Relaxed structures from a DFT study of W(CO)6 adsorbed on amorphous Al2O3 with 7.2 F per nm²

They can include metastable forms and reference structures, such as a clean host or a free molecule. Learned potentials proposed many of the starting structures, and made any amorphous part.

A slab (Al36C6F8H6O59W), relaxed in r2SCAN+rVV10 with the first 52 atoms held:
116
Lattice="10.3634 0 0 -0.0736 10.699 0 0 0 32" pbc="T T F"
H 0.559 4.656 5
H 9.607 0.713 5.199
H 5.632 10.403 5.731
O 0.467 5.129 5.829
O 9.748 10.666 5.761
H 9.216 6.821 6.071
O 5.081 10.394 6.52
H 5.85 3.325 6.611
H 1.074 0.032 6.696
O 8.667 6.339 6.703
O 9.895 2.857 6.856
O 7.309 9.059 6.923
O 7.394 1.112 7.008
O 5.21 2.731 7.013
O 2.407 3.369 7.13
Al 9.449 4.684 7.081
Al 1.776 5.05 7.104
O 2.843 6.349 7.106
Al 8.641 10.293 7.097
O 1.708 0.529 7.281
Al 1.059 2.227 7.485
Al 5.694 1.061 7.626
O 7.882 4.029 7.639
O 9.609 8.793 7.656
Al 8.473 2.212 7.85
Al 5.698 9.097 7.78
Al 8.071 7.673 7.858
O 3.776 9.044 8.201
Al 3.864 3.176 8.336
O 0.419 4.942 8.326
O 9.387 0.712 8.424
Al 3.141 7.388 8.432
O 4.031 1.361 8.509
O 6.329 7.542 8.528
Al 2.936 10.63 8.5
O 5.972 10.427 8.972
Al 6.879 4.149 9.114
O 0.801 2.328 9.245
O 5.134 4.168 9.174
Al 10.305 8.272 9.16
O 1.593 7.613 9.329
O 9.011 7.104 9.36
O 7.605 2.534 9.503
O 2.728 4.054 9.619
Al 0.226 0.58 9.739
O 4.096 6.629 9.674
Al 0.954 4.024 9.782
O 1.936 10.629 9.955
O 7.274 5.504 10.122
Al 5.875 6.843 10.183
O 9.971 9.604 10.252
Al 4.009 4.947 10.604
Al 8.878 5.943 10.707
Al 5.891 10.093 10.681
O 10.068 4.606 10.891
Al 8.131 1.843 11.045
Al 1.991 7.237 11.045
O 9.81 1.267 11.228
O 6.342 8.379 11.207
O 7.011 0.564 11.468
O 2.486 5.625 11.533
O 5.218 5.714 11.636
O 0.308 7.432 11.655
Al 2.599 10.428 11.685
O 4.458 10.549 11.657
Al 10.077 9.137 11.903
O 2.77 8.526 11.993
O 8.05 3.242 12.113
O 2.295 1.427 12.326
O 5.215 2.494 12.305
O 8.611 5.901 12.533
O 0.9 10.18 12.591
Al 9.553 4.277 12.717
Al 0.446 1.2 12.753
Al 5.748 0.693 12.935
F 0.422 3.002 12.935
Al 7.057 8.49 12.949
O 8.84 8.51 12.94
Al 3.612 2.324 13.053
Al 6.634 3.166 13.196
Al 2.263 5.216 13.273
Al 5.141 5.954 13.366
Al 9.97 6.959 13.353
O 0.553 5.43 13.475
O 3.208 3.865 13.602
Al 2.762 8.127 13.733
O 6.6 9.995 13.679
O 6.481 7.064 13.801
O 3.478 6.511 13.851
O 9.515 1.17 14.046
O 6.174 4.65 13.992
F 4.263 1.015 14.05
O 6.82 1.68 14.074
F 1.061 7.875 14.156
Al 7.67 5.648 14.3
O 8.714 4.092 14.406
Al 7.915 0.396 14.669
F 3.444 9.256 14.707
F 9.009 6.733 14.856
Al 9.403 2.625 15.148
F 8.256 9.87 15.735
F 0.493 2.943 15.867
F 8.283 1.77 16.136
O 7.091 5.845 16.253
O 5.528 10.541 16.436
O 2.748 7.038 16.844
C 6.513 6.632 16.897
C 5.555 9.542 16.976
C 3.746 7.314 17.327
W 5.551 7.834 18.15
C 7.387 8.441 18.859
O 8.411 8.775 19.227
C 5.48 6.262 19.455
C 4.59 8.948 19.618
O 5.438 5.391 20.191
O 4.072 9.527 20.449

A slab (Al36C6F8H6O59W), relaxed in r2SCAN+rVV10 with the first 52 atoms held:
116
Lattice="10.3634 0 0 -0.0736 10.699 0 0 0 32" pbc="T T F"
H 0.559 4.656 5
H 9.607 0.713 5.199
H 5.632 10.403 5.731
O 0.467 5.129 5.829
O 9.748 10.666 5.761
H 9.216 6.821 6.071
O 5.081 10.394 6.52
H 5.85 3.325 6.611
H 1.074 0.032 6.696
O 8.667 6.339 6.703
O 9.895 2.857 6.856
O 7.309 9.059 6.923
O 7.394 1.112 7.008
O 5.21 2.731 7.013
O 2.407 3.369 7.13
Al 9.449 4.684 7.081
Al 1.776 5.05 7.104
O 2.843 6.349 7.106
Al 8.641 10.293 7.097
O 1.708 0.529 7.281
Al 1.059 2.227 7.485
Al 5.694 1.061 7.626
O 7.882 4.029 7.639
O 9.609 8.793 7.656
Al 8.473 2.212 7.85
Al 5.698 9.097 7.78
Al 8.071 7.673 7.858
O 3.776 9.044 8.201
Al 3.864 3.176 8.336
O 0.419 4.942 8.326
O 9.387 0.712 8.424
Al 3.141 7.388 8.432
O 4.031 1.361 8.509
O 6.329 7.542 8.528
Al 2.936 10.63 8.5
O 5.972 10.427 8.972
Al 6.879 4.149 9.114
O 0.801 2.328 9.245
O 5.134 4.168 9.174
Al 10.305 8.272 9.16
O 1.593 7.613 9.329
O 9.011 7.104 9.36
O 7.605 2.534 9.503
O 2.728 4.054 9.619
Al 0.226 0.58 9.739
O 4.096 6.629 9.674
Al 0.954 4.024 9.782
O 1.936 10.629 9.955
O 7.274 5.504 10.122
Al 5.875 6.843 10.183
O 9.971 9.604 10.252
Al 4.009 4.947 10.604
Al 8.878 5.943 10.707
Al 5.891 10.094 10.681
O 10.068 4.606 10.891
Al 8.131 1.843 11.045
Al 1.991 7.237 11.044
O 9.81 1.268 11.227
O 6.342 8.379 11.207
O 7.011 0.564 11.468
O 2.486 5.625 11.534
O 5.219 5.713 11.636
O 0.308 7.431 11.655
Al 2.599 10.428 11.685
O 4.458 10.549 11.658
Al 10.077 9.137 11.902
O 2.77 8.526 11.992
O 8.05 3.242 12.114
O 2.296 1.426 12.327
O 5.215 2.494 12.306
O 8.611 5.9 12.533
O 0.9 10.18 12.59
Al 9.553 4.277 12.717
Al 0.446 1.2 12.753
Al 5.748 0.693 12.937
F 0.423 3.003 12.934
Al 7.058 8.491 12.95
O 8.841 8.509 12.94
Al 3.612 2.324 13.055
Al 6.635 3.166 13.198
Al 2.264 5.215 13.274
Al 5.143 5.954 13.366
Al 9.971 6.959 13.353
O 0.553 5.43 13.475
O 3.207 3.864 13.605
Al 2.763 8.127 13.732
O 6.599 9.995 13.68
O 3.479 6.512 13.849
O 6.482 7.064 13.801
O 9.516 1.171 14.045
O 6.174 4.651 13.993
F 4.264 1.015 14.053
O 6.821 1.68 14.076
F 1.062 7.875 14.155
Al 7.672 5.648 14.299
O 8.715 4.091 14.407
Al 7.916 0.396 14.669
F 3.446 9.256 14.705
F 9.009 6.733 14.856
Al 9.403 2.625 15.148
F 8.263 9.867 15.73
F 0.492 2.944 15.869
F 8.284 1.767 16.136
O 7.093 5.846 16.256
O 5.546 10.516 16.466
O 2.722 7.032 16.791
C 6.501 6.618 16.905
C 5.553 9.517 17.006
C 3.716 7.297 17.286
W 5.505 7.794 18.159
C 7.315 8.372 18.953
C 5.385 6.187 19.417
O 8.324 8.691 19.373
C 4.499 8.88 19.616
O 5.314 5.292 20.122
O 3.953 9.444 20.439

A slab (Al36C6F8H6O59W), relaxed in r2SCAN+rVV10 with the first 52 atoms held:
116
Lattice="10.3634 0 0 -0.0736 10.699 0 0 0 32" pbc="T T F"
H 0.559 4.656 5
H 9.607 0.713 5.199
H 5.632 10.403 5.731
O 0.467 5.129 5.829
O 9.748 10.666 5.761
H 9.216 6.821 6.071
O 5.081 10.394 6.52
H 5.85 3.325 6.611
H 1.074 0.032 6.696
O 8.667 6.339 6.703
O 9.895 2.857 6.856
O 7.309 9.059 6.923
O 7.394 1.112 7.008
O 5.21 2.731 7.013
O 2.407 3.369 7.13
Al 9.449 4.684 7.081
Al 1.776 5.05 7.104
O 2.843 6.349 7.106
Al 8.641 10.293 7.097
O 1.708 0.529 7.281
Al 1.059 2.227 7.485
Al 5.694 1.061 7.626
O 7.882 4.029 7.639
O 9.609 8.793 7.656
Al 8.473 2.212 7.85
Al 5.698 9.097 7.78
Al 8.071 7.673 7.858
O 3.776 9.044 8.201
Al 3.864 3.176 8.336
O 0.419 4.942 8.326
O 9.387 0.712 8.424
Al 3.141 7.388 8.432
O 4.031 1.361 8.509
O 6.329 7.542 8.528
Al 2.936 10.63 8.5
O 5.972 10.427 8.972
Al 6.879 4.149 9.114
O 0.801 2.328 9.245
O 5.134 4.168 9.174
Al 10.305 8.272 9.16
O 1.593 7.613 9.329
O 9.011 7.104 9.36
O 7.605 2.534 9.503
O 2.728 4.054 9.619
Al 0.226 0.58 9.739
O 4.096 6.629 9.674
Al 0.954 4.024 9.782
O 1.936 10.629 9.955
O 7.274 5.504 10.122
Al 5.875 6.843 10.183
O 9.971 9.604 10.252
Al 4.009 4.947 10.604
Al 8.878 5.943 10.707
Al 5.89 10.094 10.681
O 10.068 4.606 10.891
Al 8.131 1.843 11.045
Al 1.991 7.237 11.044
O 9.809 1.268 11.227
O 6.342 8.379 11.207
O 7.011 0.564 11.468
O 2.486 5.625 11.533
O 5.219 5.713 11.636
O 0.308 7.432 11.655
Al 2.599 10.428 11.685
O 4.457 10.55 11.657
Al 10.077 9.137 11.903
O 2.769 8.527 11.992
O 8.05 3.242 12.114
O 2.295 1.427 12.326
O 5.215 2.494 12.306
O 8.611 5.901 12.533
O 0.9 10.18 12.591
Al 9.552 4.277 12.717
Al 0.445 1.2 12.753
Al 5.748 0.694 12.936
F 0.422 3.003 12.935
Al 7.057 8.491 12.949
O 8.84 8.51 12.94
Al 3.612 2.324 13.054
Al 6.634 3.167 13.197
Al 2.263 5.216 13.273
Al 5.142 5.954 13.366
Al 9.97 6.959 13.353
O 0.553 5.43 13.475
O 3.207 3.865 13.604
Al 2.762 8.127 13.732
O 6.599 9.995 13.679
O 3.478 6.512 13.849
O 6.482 7.064 13.801
O 9.515 1.171 14.046
O 6.174 4.651 13.993
F 4.263 1.016 14.052
O 6.82 1.681 14.075
F 1.061 7.876 14.155
Al 7.67 5.649 14.3
O 8.714 4.092 14.407
Al 7.914 0.397 14.669
F 3.444 9.257 14.705
F 9.009 6.733 14.856
Al 9.402 2.625 15.148
F 8.258 9.869 15.733
F 0.492 2.944 15.868
F 8.283 1.769 16.136
O 7.088 5.851 16.256
O 5.533 10.531 16.443
O 2.719 7.029 16.789
C 6.496 6.628 16.899
C 5.542 9.53 16.981
C 3.713 7.302 17.282
W 5.501 7.815 18.144
C 7.312 8.411 18.923
O 8.321 8.741 19.334
C 5.391 6.226 19.426
C 4.492 8.916 19.587
O 5.325 5.343 20.147
O 3.941 9.49 20.401

A slab (Al36C6F8H6O59W), relaxed in r2SCAN+rVV10 with the first 52 atoms held:
116
Lattice="10.3634 0 0 -0.0736 10.699 0 0 0 32" pbc="T T F"
H 0.559 4.656 5
H 9.607 0.713 5.199
H 5.632 10.403 5.731
O 0.467 5.129 5.829
O 9.748 10.666 5.761
H 9.216 6.821 6.071
O 5.081 10.394 6.52
H 5.85 3.325 6.611
H 1.074 0.032 6.696
O 8.667 6.339 6.703
O 9.895 2.857 6.856
O 7.309 9.059 6.923
O 7.394 1.112 7.008
O 5.21 2.731 7.013
O 2.407 3.369 7.13
Al 9.449 4.684 7.081
Al 1.776 5.05 7.104
O 2.843 6.349 7.106
Al 8.641 10.293 7.097
O 1.708 0.529 7.281
Al 1.059 2.227 7.485
Al 5.694 1.061 7.626
O 7.882 4.029 7.639
O 9.609 8.793 7.656
Al 8.473 2.212 7.85
Al 5.698 9.097 7.78
Al 8.071 7.673 7.858
O 3.776 9.044 8.201
Al 3.864 3.176 8.336
O 0.419 4.942 8.326
O 9.387 0.712 8.424
Al 3.141 7.388 8.432
O 4.031 1.361 8.509
O 6.329 7.542 8.528
Al 2.936 10.63 8.5
O 5.972 10.427 8.972
Al 6.879 4.149 9.114
O 0.801 2.328 9.245
O 5.134 4.168 9.174
Al 10.305 8.272 9.16
O 1.593 7.613 9.329
O 9.011 7.104 9.36
O 7.605 2.534 9.503
O 2.728 4.054 9.619
Al 0.226 0.58 9.739
O 4.096 6.629 9.674
Al 0.954 4.024 9.782
O 1.936 10.629 9.955
O 7.274 5.504 10.122
Al 5.875 6.843 10.183
O 9.971 9.604 10.252
Al 4.009 4.947 10.604
Al 8.883 5.941 10.69
Al 5.888 10.092 10.679
O 10.07 4.607 10.889
Al 8.136 1.84 11.046
Al 1.984 7.243 11.049
O 9.816 1.27 11.235
O 6.338 8.38 11.209
O 7.011 0.562 11.465
O 2.474 5.628 11.53
O 4.455 10.555 11.649
O 5.209 5.711 11.652
O 0.304 7.435 11.666
Al 2.594 10.433 11.68
Al 10.067 9.142 11.906
O 2.764 8.53 11.996
O 8.041 3.255 12.094
O 2.294 1.436 12.279
O 5.216 2.515 12.278
O 8.61 5.902 12.505
O 0.894 10.18 12.59
Al 9.563 4.261 12.698
Al 0.451 1.2 12.785
Al 5.747 0.701 12.922
F 0.448 3.014 12.939
O 8.828 8.495 12.937
Al 3.606 2.334 13.003
Al 7.042 8.504 12.961
Al 6.629 3.174 13.191
Al 2.244 5.219 13.27
Al 5.098 5.95 13.39
Al 9.96 6.974 13.374
O 0.531 5.437 13.483
O 3.202 3.869 13.579
Al 2.744 8.143 13.739
O 6.577 10.005 13.684
O 6.466 7.054 13.783
O 3.44 6.518 13.861
F 4.263 1.038 14.021
O 9.469 1.229 14.025
O 6.163 4.659 14.016
O 6.801 1.692 14.067
Al 7.668 5.654 14.114
F 1.04 7.883 14.178
O 8.67 4.099 14.363
Al 7.887 0.399 14.692
F 3.445 9.271 14.697
F 8.917 6.691 14.86
O 1.692 0.787 15.092
Al 9.334 2.647 15.148
F 8.418 9.835 15.6
F 0.345 3.081 15.964
C 2.254 0.995 16.072
F 8.24 1.748 16.133
O 5.893 0.152 16.463
O 3.994 4.278 16.633
C 4.954 0.605 16.935
C 3.734 3.243 17.045
W 3.27 1.387 17.777
C 2.724 10.216 18.478
C 1.54 2.147 18.597
O 2.465 9.166 18.845
O 0.578 2.559 19.049
C 4.306 1.804 19.506
O 4.882 2.034 20.464
